Simulation summary

Ta-W compound TaW in P-1, (010) slab, 10.5 Å film; HSE06; work function: 4.14 eV
AgSbSe in Pnma; PET-OMAD-S (machine-learned potential); energy of formation: -0.04 eV/atom
yttrium germanide (Y5Ge3) in P63/mcm, substitutional Pd on the Ge site, 1 in 12; r²SCAN+SOC; density of states within about 0.4 eV of the Fermi level: 0.608 states/eV per atom
Mg3MoN4 in Pmn21, P substituting for N (site 3 of 3), 1 in 16; r2SCAN; lattice constant a: 6.822 Å; lattice constant b: 5.898 Å; lattice constant c: 5.280 Å; mean distance from the doped site to its 4 nearest neighbours: 2.391 Å; change in volume per atom: 4.129 %
HfZr3O8 in I-42m; M06-SX; volume: 11.3 Å³/atom
Ti6PdSb2 in P31m, neutral Sb vacancy, 27-atom cell; PBEsol; density of states within about 0.4 eV of the Fermi level: 1.137 states/eV per atom
zircon gadolinium orthovanadate; PBEsol+SOC; net moment: 1.16 μB/atom
Ag-Al compound Ag2Al in C2/m, (100) slab, 9.9 Å film; r2SCAN; work function: 4.31 eV
RuCo3 in P-6m2, (11-20) surface, 6.4 Å film; HISS (remark: doubtful); work function: 4.26 eV
barium copper phosphide (Ba2Cu6P3) in P-62m, (10-10) slab, 13.3 Å film; BEEF-vdW (remark: doubtful: it includes the strain energy of another functional's geometry); surface energy: 0.61 J/m2
tantalum cobalt silicide (Ta2CoSi2) in C2/m, (100) slab, 8.4 Å film; PBEsol; work function: 4.36 eV
strontium palladium phosphide (SrPdP) in P63/mmc, (11-20) slab, 4.1 Å film; BLYP; work function: 2.92 eV
Ga2Al3BAs6 in Cm, neutral Al self-interstitial, 72-atom cell; r2SCAN; net spin moment of the cell: 1 μB; largest spin moment on one atom: 0.089 μB
calcium metavanadate in C2/m, substitutional C on the O site (site 3 of 3), 1 in 18; HSE06; substitution energy: 8.34 eV
Sn2S3Te in P1, neutral S vacancy (site 2 of 6), 24-atom cell; r²SCAN+rVV10; density of states within about 0.4 eV of the Fermi level: 0.148 states/eV per atom
Ni-Cu-Al compound Ni3Cu2Al in P-3m1, (0001) slab, 6.2 Å film; PBEsol (remark: doubtful); density of states within about 0.2 eV of the Fermi level: 1.216 states/eV per atom
Cs8AgAuBr6 in Immm; r2SCAN (remark: doubtful); hole mass (harmonic mean over directions): 2.372 m_e
W-Al compound W2Al5 in P4/mbm, (100) slab, 18.2 Å film; optB86b-vdW; work function: 4.70 eV
Ti4AlSiN2 in P-6m2, neutral N on the Si site, 32-atom cell; HISS; density of states within about 0.4 eV of the Fermi level: 0.315 states/eV per atom
Fe-Ni-Cu compound FeNiCu2 in P4mm, (110) slab, 7.1 Å film; r2SCAN; density of states within about 0.2 eV of the Fermi level: 0.651 states/eV per atom; spin polarisation near the Fermi level: -57.01 %; largest spin moment on one atom: 3.177 μB
titanium niobium boride (Ti2NbB4) in Immm, (010) slab, 8.1 Å film; LDA; density of states within about 0.2 eV of the Fermi level: 0.562 states/eV per atom
Hf3Au2CuAl3 in P-62m, (10-10) surface, 11.6 Å film; HSE06; work function: 4.06 eV
Ti4RuCoCu2 in P4mm, (110) surface, 10.8 Å film; r2SCAN (remark: doubtful); net moment: 0.12 μB/atom
yttrium platinum arsenide (YPt5As) in P4/mmm; rev-vdW-DF2; density of states within about 0.4 eV of the Fermi level: 0.270 states/eV per atom
strontium nickel germanide (SrNi3Ge2) in P63/mmc, (10-10) slab, 3.5 Å film; PBEsol; work function: 4.35 eV
BaV3O8 in R-3, N substituting for O (3-fold site), 1 in 24; r2SCAN; substitution energy: 3.49 eV
Ba-Ca-Pd-Bi compound Ba2CaPd3Bi4 in P-4m2, neutral Pd on the Bi site (site 2 of 3), 30-atom cell; r2SCAN; density of states within about 0.4 eV of the Fermi level: 0.488 states/eV per atom
HfZrSe4I4 in P1; rev-vdW-DF2; hole mass (harmonic mean over directions): 0.904 m_e; energy of mixing from ZrSe2I2 and HfSe2I2 in the P-1 structure: 0.094 meV/atom
titanium indium nitride (Ti2In2N) in C2/m; r2SCAN; lattice constant a: 5.423 Å; lattice constant b: 3.131 Å; lattice constant c: 9.873 Å; density: 6.840 g/cm³; mean distance to the nearest neighbour: 2.398 Å; mean distance from N to its 6 nearest neighbours: 2.112 Å
CeZnPO in R-3m, substitutional S on the O site, 1 in 8; r2SCAN; density of states within about 0.4 eV of the Fermi level: 0.407 states/eV per atom; spin polarisation near the Fermi level: 94.41 %; net spin moment of the cell: 8 μB; largest spin moment on one atom: 0.953 μB
Hg-Sn-Bi compound HgSnBi2 in Fm-3m, substitutional Ga on the Sn site, 1 in 8; r2SCAN (remark: doubtful); substitution energy: -0.30 eV
cadmium zinc sulfide (CdZnS2) in Cm, (010) slab, 7.9 Å film; HISS; electron affinity: 3.56 eV